Rb2PtI6 [Fm-3m, no. 225], under biaxial strain of +3% in the (001) plane, other dimensions fixed by r2SCAN meta-GGA => average nearest-neighbor distance ⟨dNN⟩ 3.009 Å, shortest Rb–neighbor distance in the first coordination shell 4.089 Å, distance from rubidium to the furthest atom in its first coordination sphere 4.145 Å
Y3Sc2InN6 [Cm] by SevenNet-0 (machine-learned potential) (remark: without LO-TO splitting) => top zone-centre optical mode 570 cm⁻¹
HfZr2TiSe8 [Pmm2] by AM05 => density of electronic states g(E) within roughly 0.4 eV on either side of the Fermi level 0.479 states/eV per atom, spin polarisation of the electronic states near the Fermi level 26.94 %, largest local magnetic moment (spin contribution) 0.502 μB
Na2MoSe4 [P-62m, no. 189] by MACE-MPA-0 (machine-learned potential) (remark: doubtful: it relaxed to a cell whose proportions differ from the given one's by over 8%; without LO-TO splitting) => top zone-centre optical mode 250 cm⁻¹
PbSn3O4, nanosheet by r²SCAN+D3(BJ) (remark: doubtful) => ionization energy 5.66 eV
antiperovskite Fe4N by GGA-PBEsol => density of electronic states g(E) within roughly 0.2 eV on either side of the Fermi level 1.275 states/eV per atom, spin polarisation of the electronic states near the Fermi level -34.56 %, largest local magnetic moment (spin contribution) 2.914 μB [measured: ordered moment 2.01 μB (γ', for Fe, Fe(II) face-centre site, neutron or hyperfine field)]
InScO3 [P63/mmc] by PET-MAD-S 1.6 (machine-learned potential) => C44 66.42 GPa, Poisson's ratio (Hill) 0.333, polycrystalline P-wave velocity 6.818 km/s, polycrystalline transverse sound velocity 3.413 km/s, elastic Debye temperature θD 487.6 K
FeCoF4 [Cmmm, no. 65], -2.4% [010] uniaxial strain, lateral dimensions fixed by GGA-PBE (remark: doubtful; without LO-TO splitting) => top zone-centre optical mode 459 cm⁻¹
CdAl2Se2Te2 [C2, no. 5], under biaxial strain of +3% in the (001) plane, other dimensions fixed by PW91 => electron effective mass m* 0.18 m_e
Cd2AsCl [P3m1, no. 156], at 1.5 gigapascals by PBE+D3(BJ) => lowest ω_opt(Γ) (< 0 if imaginary) 18.89 cm⁻¹
Ti4IrCu3 [P4/mmm, no. 123] by GGA-PBEsol => atomic volume 14.1 Å³ per atom
SnGeSi2O8 [P1, no. 1] by r2SCAN meta-GGA => atomic volume 16.7 Å³ per atom